Computed values

SiS2-type beryllium bromide by GW (G₀W₀@PBE) → calculated smallest direct gap 7.757 eV
Na2NiO2 [Immm] by LDA → lowest optical phonon at the zone centre (negative if imaginary) 151.1 cm⁻¹
TiZrS2Se2 [P-3m1] by PBE+D3(BJ) → calculated band gap 0.0 eV
Zn3Ga [Immm], -1% isotropic strain within the (001) plane by GGA-PBE → volume 16 Å³ per atom
NaGa4 [I4/mmm], +1% axial strain in the [001] direction by GGA-PBEsol → lowest optical phonon at the zone centre (negative if imaginary) 58.74 cm⁻¹
HfZrTiN3 [P3m1] by SevenNet-l3i5 (machine-learned potential) → elastic constant C44 149.3 GPa, Poisson's ratio (Hill average) 0.291, longitudinal speed of sound in a polycrystal 6.889 km/s, transverse speed of sound in a polycrystal 3.738 km/s, elastic Debye temperature 554.5 K
MgAl2SnO6 [R32], at 4 GPa by GGA-PBEsol → hole mass (harmonic mean over directions) 0.663 m_e
ordered In0.5Al0.5Sb [F-43m] by GGA-PBEsol → hole mass (harmonic mean over directions) 0.090 m_e